First-principles data

We ran r2SCAN on a Zn atom (neighbours O at 1.91, 1.98 and 2.00 Å; nearest metal Zn at 2.84 Å; 2.47 Å from the defect) at an O vacancy (charge +1; the missing O was bonded to 4 Zn; nearest metals Zn at 1.8 Å, Zn at 2.1 Å, Zn at 2.3 Å, Zn at 2.5 Å and Zn at 3.4 Å) in amorphous Ga-Zn oxide (Ga:Zn = 1:5) (remark: not checked against measurements; a learned potential made the glass; the isotropic part lacks core polarization; this form is never the stable one in HSE06) and found that its isotropic part of the ⁶⁷Zn hyperfine interaction is 72.1 MHz, its zinc-67 principal hyperfine parameter A of smallest magnitude is 65.1 MHz, its intermediate-magnitude ⁶⁷Zn A-tensor principal component is 68.1 MHz and its principal ⁶⁷Zn hyperfine coupling constant of largest magnitude is 83.2 MHz.

We ran harmonic transition-state theory on RPBE//rev-vdW-DF2 on the reaction Al(C2H5)(Cp)* → Al(C2H5)* + (Cp)* on Al-terminated θ-CuAl2(001) (remark: a bond is so stretched that an adsorbate may be little more than its pieces; the saddle has no imaginary mode on a rigid slab) and found that its log10 k$_{fwd}$ (s⁻¹) at 200 °C is 12.5, its log10 k$_{fwd}$ (s⁻¹) at 300 °C is 12.5 and its log10 k$_{fwd}$ (s⁻¹) at 400 °C is 12.5.

When a C atom (bonded to 3 H and Si; C-Si 1.89 Å) of intact adsorbed SiMe4 on pristine Rh(111) (1.01 nm⁻² coverage) is calculated with RPBE ΔSCF on r2SCAN+rVV10 geometries (remark: its lab check passed, but had no case like this), the Fermi-referenced C 1s XPS binding energy calibrated to a single measured peak is 283.32 eV.

When the reaction CH3CO* → CH3* + CO* on Ir(211) is calculated with harmonic transition-state theory on optB88-vdW//rev-vdW-DF2 (remark: the same calculation in rev-vdW-DF2 missed its lab check on barriers), the log10 k$_{fwd}$ (s⁻¹) at 200 °C is 3.7, the log10 k$_{fwd}$ (s⁻¹) at 300 °C is 5.4, the log10 k$_{fwd}$ (s⁻¹) at 400 °C is 6.6 and the log10 of the reverse rate constant in s⁻¹ at 300 °C, per site at unit coverages is -2.4.

When the EI fragmentation AsH$_{2}$(NH$_{2}$) + e⁻ → [NH$_{2}$]⁺ + AsH$_{2}$ + 2e⁻ (gas phase) is calculated with PBE0-D3(BJ)//ωB97X-D3(BJ) (remark: not checked against measurements), the thermodynamic energy threshold E$_{thr}$ at 0 K is 13.73 eV.

When a free-standing (101) film of 5 cation layers cut from tetragonal (P42/nmc) HfO2 (indexed on a 3.6 × 3.6 × 5.2 Å cell, with 6 H2O taken up on each face per 45 Å² cell) is calculated with r2SCAN+rVV10 (remark: not checked against measurements), the cation-plane spacing d(1–2), numbered from the outermost plane, mean of top and bottom is 2.966 Å and the cation-plane spacing d(2–3), numbered from the outermost plane, mean of top and bottom is 2.949 Å.

When a surface Co atom (bonded to 7 Si, and to Al of the adsorbate; 0.6 Å below the adsorbate-free surface's top heavy atom) beside intact adsorbed AlMe2Cl on pristine CoSi$_{2}$(111) terminated by a complete Si–Co–Si triple layer (0.91 nm⁻² coverage) is calculated with PBEsol ΔSCF on r2SCAN+rVV10 geometries (remark: its lab check passed, but had no case like this; at best metastable, as a reacted form is lower), the Co 2p3/2 CLS relative to the substrate component is -0.01 eV.

When tetrakis(dimethylamido)zirconium adsorbed on a full inhibitor layer of acetylacetone (enol) (bound by Hacac → C5H7O2* + ½ H2; 2.7 per nm²) on bare W(110) (1.48 nm² cell) is calculated with rev-vdW-DF2//r2SCAN+rVV10 (remark: not checked against measurements), the molecular adsorption energy (negative if bound) is -0.65 eV.

When a 2-atom Mo cluster on 4H-SiC(0001), with one H on each top Si atom (lowest form found, including any reaction with the surface) is calculated with rev-vdW-DF2 (remark: the same calculation in r2SCAN+rVV10 missed its lab check; it reacts with the surface, and a lower structure may well be missing), the energy gain per atom on clustering of isolated adatoms (positive if clustering is favourable) is 1.41 eV, the formation energy per atom relative to the bulk metal is 3.27 eV and the energy released per atom on forming the adsorbed cluster from free gas-phase atoms (positive if exothermic) is 3.49 eV.

We ran PBEsol on the Σ27 (115)[1-10] symmetric tilt grain boundary in fluorite NiSi2 (remark: not checked against measurements) and found that its interfacial energy of the grain boundary is 0.686 J/m^2.

When zinc blende AlN with Mg on 25% of the cation sites and Ti on 25% of the cation sites (stress-free, one quasi-random Al24Mg12Ti12N48 cell) is calculated with r2SCAN (remark: not checked against measurements), the energy above the wurtzite phase is 84.1 meV per formula unit.

When the [1$\bar{1}$2]-oriented step edge on the (110) face of cubic Cu in Fm$\bar{3}$m (unreconstructed, monatomic step, from vicinal (11 9 $\bar{1}$), terrace width 10.3 Å) is calculated with LDA on rescaled PBEsol geometries (remark: the same calculation in r2SCAN+rVV10 missed its lab check), the step formation energy E$_{step}$ per unit cell along the step is 183 meV and the step energy per unit length is 42.4 meV/Å.

We ran ωB97M-V/SMD//B3LYP-D4 on Si–O bond cleavage in Si(OH)$_{2}$F-OSiH$_{3}$ (a cluster model of SiO$_{2}$) by OH⁻ in aqueous solution (with 3 extra explicit water molecules and 1 M etchant, via an associative route) (remark: this method missed its lab check) and found that its ΔE$_{el}$(separated reactants → reactant complex) is -105.4 kJ/mol, its electronic energy of the first transition state (Si–O bond formation with 2 hydrogen transfers) with respect to the isolated reactants is -53.8 kJ/mol, its adduct-intermediate electronic energy measured from the reactants at infinite separation is -112.7 kJ/mol, its electronic energy of the second transition state (Si–O bond breaking) with respect to the isolated reactants is -75.6 kJ/mol and its E$_{elec}$(PC) rel. to isolated reactants is -96.9 kJ/mol.

When SiHCl3 adsorbed on bare β-Ga2O3(010) (coverage 0.73 per nm², reacted: split into SiHCl2 (on Ga and O) and Cl (on Ga), 1 Si-Cl bond opened) is calculated with RPBE-D3//r2SCAN+rVV10 (remark: not checked against measurements; the surface is metastable, as it has a lower form; other products may be lower), the reactive adsorption energy relative to the gas-phase molecule (negative = exothermic) is -2.66 eV.

When a free-standing ZrO$_{2}$ slab (parent phase: tetragonal P42/nmc, orientation: (100), cation layers: 8) (Miller indices refer to a 3.6 × 3.6 × 5.2 Å cell, 1×2 supercell, clean surfaces) is calculated with r2SCAN+rVV10 (remark: not checked against measurements; it may have no barrier to the lower form; only metastable), the average metal–oxygen bond distance for O bonded to 2 cations on the side with the higher vacuum level is 2.06 Å, the avg. O Bader charge (bound to 2 cations, higher-E$_{vac}$ face) is -1.26 e, the average metal–oxygen bond distance for O bonded to 3 cations on the side with the higher vacuum level is 2.17 Å and the avg. O Bader charge (bound to 3 cations, higher-E$_{vac}$ face) is -1.31 e.

We ran HSE06-D3(BJ)//r2SCAN+rVV10 on the reaction SiH3CH3(g) → SiH2CH3* + H* (dissociative adsorption) at the two atoms of one dimer (bare Si and bare Si) on 2×1-reconstructed Si(001), otherwise Br-terminated (2.36 nm² surface cell) (remark: not checked against measurements) and found that its adsorption energy before reaction, E(adsorbed) − E(separated) is -0.92 eV and its ΔE$_{rxn}$ from the separated reactants to the product is -2.58 eV.

We ran ωB97M-V//r2SCAN+rVV10 on the reaction Hf* + 4 F* + 2 Al(CH3)3(g) → HfF2(CH3)2(g) + 2 AlF(CH3)2(g) at the added Hf atom (originally bonded to 6 F) on HfF4(100) with one added HfF4 unit (1.52 nm² cell) (remark: r2SCAN+rVV10 missed its lab check on which materials etch) and found that its overall energy of reaction per atom etched is 2.49 eV.

We ran r2SCAN+rVV10 on the etch step (*O)Si(OH)3 + HF(g) → *OH + SiF(OH)3(g) (HF breaking the last Si-O back bond; once the site has reacted with 1 H2O) on α-quartz SiO2(0001) with 9.7 geminal silanols per nm² (1.44 nm² cell) and found that its pre-reaction highest occupied energy level of the slab with respect to vacuum is -7.95 eV, its pre-reaction lowest unoccupied energy level of the slab with respect to vacuum is -1.64 eV, its highest occupied energy level of the slab relative to vacuum after the reaction step and removal of any gaseous product is -8.13 eV and its bottom of the slab's unoccupied states relative to vacuum at the end of the step, with any evolved gas removed is -1.89 eV.

We ran harmonic transition-state theory on rev-vdW-DF2 on the reaction Al(N(CH3)2)(CH3)* → Al(N(CH3)2)* + CH3* on Al-terminated γ-TiAl(110) (remark: this method missed its lab check on barriers; only an estimate, as no saddle converged) and found that its log10 k$_{fwd}$ (s⁻¹) at 200 °C is 2.9, its log10 k$_{fwd}$ (s⁻¹) at 300 °C is 4.6, its log10 k$_{fwd}$ (s⁻¹) at 400 °C is 5.8 and its log10 of the reverse rate constant in s⁻¹ at 300 °C, per site at unit coverages is 11.7.

When the gas-phase reaction P(NiPr2)3 → PH(NiPr2)2 + iPrN=CMe2 is calculated with transition-state theory on r2SCAN-D4//PBE0-D3(BJ) (remark: not checked against measurements), the lg(k∞/s⁻¹) at T = 200 °C is -18.6, the lg(k∞/s⁻¹) at T = 300 °C is -12.9 and the lg(k∞/s⁻¹) at T = 400 °C is -8.9.

When initially bare anatase TiO2(101), after adsorbing 1.7 HF per nm² (1.16 nm² cell) is calculated with r2SCAN+rVV10 (remark: from a provisional projection), the F-Ti ICOHP (avg.), added F attached to 1 Ti is -5.82 eV and the ICOBI-derived mean bond order of F–Ti bonds formed by added F having 1 Ti in the first coordination shell is 0.85.

We ran PBEsol on the [01$\bar{1}$]-oriented step edge, as found on vicinal surfaces inclined toward (111), on the (211) face of cubic Mo in Im$\bar{3}$m (unreconstructed monatomic step, vicinal (855) surface, terrace width 11.7 Å, averaged over Mo atoms with coordination number 12 (cutoff 3.25 Å)) and found that its z − z$_{bulk}$ (z along the outward normal of the vicinal surface) is 0.02 Å, its mean bond strain with respect to the bulk crystal is -1.1 % and its occupied d-band center relative to the Fermi level is -2.63 eV.

We ran r2SCAN-D4//ωB97X-D3(BJ) on the gas-phase dissociative electron attachment e⁻ + CH3CHF2 → CH3CHF⁻ + F (parent molecule: 1,1-difluoroethane) (remark: not checked against measurements) and found that its thermodynamic energy threshold E$_{thr}$ at 0 K is 5.14 eV.

When a vacancy of W beside O on Se's site in free-standing monolayer 2H-WSe2 is calculated with HSE06 (remark: a lower bound, as the guest's own compounds aren't counted; not checked against measurements), the neutral defect formation energy (W-rich, O from O$_{2}$ gas) is 3.25 eV and the neutral defect formation energy (Se-rich, O from O$_{2}$ gas) is 2.27 eV.